* SiO2/4H-SiC(11-20) interface, Si atom (bonded to 3 O at 1.61 to 1.67 Å and 1 Si at 2.37 Å; 1.1 Å from the defect's centre; 2.1 Å into the amorphous SiO2 from the interface) at an O vacancy (charge -2; 2.0 Å into the amorphous SiO2 from the interface) in a stack: r2SCAN ΔSCF on HSE06 geometries (remark: atoms' shifts narrowly missed their lab check; one small model of the interface; its carriers may lie in a trap of the stack's own; the defect has rebonded away from its first site; the frozen core made Si's shifts 12% too large in test molecules; not converged with the cell's size) Si 2p chemical shift relative to the same atom in the absence of the defect -2.76 eV
* zircon-type hafnium silicate, O-site F complexed with O-site N, charge 0, atom: Si with 1 N at 1.62 Å, 2 O at 1.62 Å and 1 F at 1.72 Å, 1.6 Å from the defect: r2SCAN ΔSCF (remark: such values missed their lab check; the frozen core may make Si's shifts 10 to 20% too large) Si 2p core-level binding energy shift from the defect-free crystal -0.14 eV, initial-state term of ΔEB(Si 2p) (defective minus perfect crystal) 0.00 eV, final-state term of the Si 2p CLS (referenced to the defect-free bulk) -0.14 eV
* β-silicon nitride [P6_3/m], Si-site Ti complexed with a N monovacancy, charge +3, on the N site with 3 Si at 1.73 Å, atom: Si with 3 N at 1.66 Å, 2.4 Å from the defect: PBEsol ΔSCF on r2SCAN geometries (remark: such values missed their lab check; the frozen core may make Si's shifts 10 to 20% too large) Si 2p core-level binding energy shift from the defect-free crystal 2.00 eV
* SiO2/Si(001) stack, Si atom (bonded to 4 O at 1.60 to 1.63 Å; bonded to the added O; 3.1 Å into the amorphous SiO2 from the interface) at a Si dangling bond (backed by three O) with added OH (charge 0; 2.6 Å into the amorphous SiO2 from the interface) in a stack: HSE06 ΔSCF (remark: atoms' shifts narrowly missed their lab check; one small model of the interface; the frozen core made Si's shifts 12% too large in test molecules; includes this model's interface dipole) ΔBE(Si 2p) vs. the interior mean of defect-free Si 3.84 eV
* ZrO2/SiO2 (IL)/Si(001), Si atom (bonded to 3 O at 1.62 to 1.66 Å and 1 Si at 2.51 Å; 1.2 Å from the defect's centre; 2.5 Å into the amorphous SiO2 from the Si/SiO2 interface at the channel's upper face) at an O vacancy (charge 0; 2.2 Å into the amorphous SiO2 from the Si/SiO2 interface at the channel's upper face) in a stack: r2SCAN ΔSCF on HSE06 geometries (remark: atoms' shifts narrowly missed their lab check; one small model of the interface; the frozen core made Si's shifts 12% too large in test molecules) Si 2p chemical shift relative to the same atom in the absence of the defect -0.75 eV
* 4H-silicon carbide, C-site F complexed with a Si monovacancy, 4H polytype, charge -3, on the Si site with 4 C at 1.88 to 1.89 Å and the C site with 4 Si at 1.88 to 1.90 Å, atom: Si with 1 F at 1.62 Å and 3 C at 1.83 to 1.88 Å, 1.6 Å from the defect: PBEsol ΔSCF on r2SCAN geometries (remark: such values missed their lab check; the frozen core may make Si's shifts 10 to 20% too large) ΔEB(Si 2p) relative to the same site in the perfect lattice -0.29 eV, Si 2p binding energy minus its site-averaged value in the defect-free lattice -0.31 eV
* Hf0.5Zr0.5O2/SiO2 (IL)/Si(001), Si atom (bonded to 1 O at 1.68 Å and 3 Si at 2.39 to 2.49 Å; 1.3 Å from the defect's centre; 0.3 Å into the Si from the Si/SiO2 interface at the channel's upper face) at an O vacancy (charge 0; 0.1 Å into the amorphous SiO2 from the Si/SiO2 interface at the channel's upper face) in a stack: HSE06 ΔSCF (remark: atoms' shifts narrowly missed their lab check; one small model of the interface; the frozen core made Si's shifts 12% too large in test molecules) Si 2p chemical shift relative to the same atom in the absence of the defect -0.65 eV
* HfO2/SiO2 (IL)/Si(110), Si atom (bonded to 4 O at 1.62 to 1.63 Å; 4.4 Å from the defect's centre; 1.1 Å into the amorphous SiO2 from the Si/SiO2 interface at the channel's lower face) at interstitial H (charge -1; 0.6 Å into the amorphous SiO2 from the SiO2/HfO2 interface nearest the channel's lower face) in a stack: r2SCAN ΔSCF on HSE06 geometries (remark: atoms' shifts narrowly missed their lab check; one small model of the interface; the frozen core made Si's shifts 12% too large in test molecules; includes this model's interface dipole) ΔBE(Si 2p) vs. the interior mean of defect-free Si 3.25 eV